Calculated properties

| formula | functional | remark | result |
|---|---|---|---|
| WGe2 on top of InP(001) | r2SCAN with HSE06 band edges | this method failed a lab check: a barrier's change between two contacts on one III–V crystal; this method failed a lab check: a barrier's change between two nitrides or other such compounds on Si or Ge | n-type Schottky barrier 0.39 eV; p-type Schottky barrier 0.94 eV |
| LaSi2 on top of Ge(001) | r2SCAN with HSE06 band edges | - | n-type Schottky barrier 0.38 eV; p-type Schottky barrier 0.27 eV |
| monoclinic TaS3(10-1) on orthorhombic Ba2ZnSb2(010) | r2SCAN+rVV10 with HSE06 band edges | this method failed a lab check: a barrier's change between two metals on one substrate | n-type Schottky barrier 0.52 eV; p-type Schottky barrier 0.10 eV |
| Ca2N on top of 3C-SiC(110) | r2SCAN with HSE06 band edges | this method failed its lab check | n-type Schottky barrier 0.56 eV; p-type Schottky barrier 1.66 eV |
| Ta(100)/1L MoSi2N4 junction | r2SCAN+rVV10 with HSE06 band edges | the sheet didn't stay whole; this method failed a lab check: a barrier's change between two contacts, against spectra | n-type Schottky barrier -0.024 eV; p-type Schottky barrier 2.401 eV |
| amorphous ZrO2 on SiGe3 | r2SCAN with hybrid band edges | a learned potential made the glass; this method failed its lab check | electron injection barrier 1.693 eV; hole injection barrier 2.937 eV |
| LaPd3 on top of AlN(0001) | r2SCAN with HSE06 band edges | this method failed its lab check | n-type Schottky barrier 2.73 eV; p-type Schottky barrier 2.88 eV |
| Pt2Si on top of GaP(110) | r2SCAN with HSE06 band edges | this method failed a lab check: a barrier's change between two contacts on one III–V crystal; this method failed a lab check: a barrier's change between two nitrides or other such compounds on Si or Ge | n-type Schottky barrier 1.33 eV; p-type Schottky barrier 0.90 eV |